the orthorhombic SrSnS3(010) surface in Pnma (d_slab = 3.9 Å) was studied in HSE06@PBE, where its conduction band minimum below the vacuum level equals 3.53 eV.

the rhombohedral ordered Cs0.5Rb0.5H(11-20) surface in R-3m (d_slab = 10.7 Å) was studied in HSE06, where its conduction band minimum below the vacuum level equals 0.73 eV.

Within PBEsol, the trigonal ordered HgS0.5Se0.5(11-20) surface in P3m1 (d_slab = 4.3 Å) is found to have a conduction band minimum below the vacuum level of 4.08 eV.

P substituting for Se in a sheet of MoSe2 (7.14% P) was studied in PBEsol, where its conduction band minimum below the vacuum level equals 5.22 eV.

Within PBEsol, the hexagonal YLuO3(11-20) surface in P63/mmc (d_slab = 5.5 Å) is found to have a conduction band minimum below the vacuum level of 1.88 eV.

The (11-20) surface of CdHgTe2 in P3m1 (6.9 Å film) was studied in LDA, where its conduction band minimum below the vacuum level equals 4.23 eV.

A sheet of hexagonal indium monotelluride in P-6m2 (2 monolayers) was studied in PBE+D3(BJ) (remark: doubtful), where its conduction band minimum below the vacuum level equals 4.06 eV.

A (001)-oriented surface of insoluble anhydrite (calcium sulfate) (d_slab = 10.5 Å) was studied in PBEsol, where its conduction band minimum below the vacuum level equals 1.59 eV.

the trigonal InAl2NP2(11-20) surface in P3m1 (d_slab = 3.7 Å) was studied in PBEsol+D3(BJ), where its conduction band minimum below the vacuum level equals 3.71 eV.

Within PBE0@PBE, a sheet of trigonal ZrSSe in P-3m1 (2 monolayers) is found to have a conduction band minimum below the vacuum level of 4.46 eV.

Within r2SCAN, the trigonal MgZn2Te3(11-20) surface in P3m1 (d_slab = 6.5 Å) is found to have a conduction band minimum below the vacuum level of 3.44 eV.

the tetragonal tungsten(VI) oxide(100) surface in P4/ncc (d_slab = 10.7 Å) was studied in PBE, where its conduction band minimum below the vacuum level equals 7.18 eV. In the lab, WO3 (P21/c) shows an electron affinity of 6.4 eV.